DFT results

Q: What does PBEsol on r2SCAN+rVV10 geometries give for a free-standing (001) film of 8 cation layers cut from polar orthorhombic (Pca21) Hf0.5Zr0.5O2 (polar axis c, Hf and Zr in alternate planes, bare, faces named by its polarization as cut) (remark: not checked against measurements)?
A: The polymorph energy of the bulk from which the slab was cut, measured from the monoclinic (P21/c) bulk is 55.8 meV per cation.

Task: estimate the r2SCAN on r2SCAN+rVV10 geometries result for a free-standing (110) slab of nonpolar orthorhombic (Pbcn) ZrO2 with 2 cation layers (indexed on a 5.0 × 5.6 × 5.2 Å cell, bare, held to its symmetry) (remark: not checked against measurements).
Answer: polymorph energy of the bulk from which the slab was cut, measured from the monoclinic (P21/c) bulk 125.9 meV per cation

Q: What does HSE06 on r2SCAN+rVV10 geometries give for a free-standing (101) slab of polar orthorhombic (Pca21) HfO2 with 8 cation layers (polar axis c, with 2 × (OH⁻ added on the positive face and H⁺ added on the negative face) per 36 Å² cell) (remark: not checked against measurements)?
A: The polymorph energy of the bulk from which the slab was cut, measured from the monoclinic (P21/c) bulk is 72.4 meV per cation.